Calculations on Fr₂TlCeF₆ [Fm3̄m, no. 225] with r2SCAN+U yield an E(VB) − E(VB−1) in the spin channel of the valence-band maximum of 2.73 eV and a depth of the opposite-spin valence-band top below the VBM of 2.69 eV.
Calculations on thiospinel Co₂FeS₄ with DFT (r2SCAN) yield an E(VB) − E(VB−1) in the spin channel of the valence-band maximum of 0.58 eV.
With DFT (r2SCAN), we obtain for Er₃NiGaS₇ [P6₃, no. 173] an E(VB) − E(VB−1) in the spin channel of the valence-band maximum of 0.00 eV.
Calculations on BaAgMgF6 [C2/m] with DFT (r2SCAN) yield an E(VB) − E(VB−1) in the spin channel of the valence-band maximum of 0.12 eV.
Calculations on Mn₈O₁₃F₃ [Pm, no. 6] with r2SCAN+U yield an E(VB) − E(VB−1) in the spin channel of the valence-band maximum of 0.37 eV.
Calculations on MnIn₂Cl₄ [Pbam, no. 55] with r2SCAN+U+rVV10 yield an E(VB) − E(VB−1) in the spin channel of the valence-band maximum of 0.54 eV.
With r2SCAN+rVV10, we obtain for Tl₃Mg₂UTe₆ [C2/m, no. 12] an E(VB) − E(VB−1) in the spin channel of the valence-band maximum of 0.18 eV.
Calculations on FrCmCl4 [P-1] with r2SCAN+rVV10 yield an E(VB) − E(VB−1) in the spin channel of the valence-band maximum of 0.01 eV.
Calculations on LaFeIrO₆ [P312, no. 149] with r2SCAN+U yield an E(VB) − E(VB−1) in the spin channel of the valence-band maximum of 0.00 eV.
With DFT (r2SCAN), we obtain for CoCr₂Se₄ [C2/m, no. 12] an E(VB) − E(VB−1) in the spin channel of the valence-band maximum of 0.00 eV.
Calculations on Mn₂CrO₄ [C2/c, no. 15] with r2SCAN+U yield an E(VB) − E(VB−1) in the spin channel of the valence-band maximum of 0.44 eV.
With r2SCAN+U+rVV10, we obtain for Cs₃CdMn₂Cl₉ [P3̄m1, no. 164] an E(VB) − E(VB−1) in the spin channel of the valence-band maximum of 0.00 eV.